First-principles data

| Formula | Case | Theory | Remark | Ga 1s XPS binding energy shift (initial-state approximation) referenced to the mean of all Ga sites in the defect-free film [eV] |
|---|---|---|---|---|
| a-InGaZnO₄ obtained at a quenching rate of 270 K ps⁻¹ | Ga atom (neighbours O at 1.82, 1.86, 1.88 and 1.90 Å; nearest metal Zn at 3.09 Å), defect-free, quenched sample 8 | r2SCAN meta-GGA | not checked against measurements; a learned potential made the glass | 0.07 |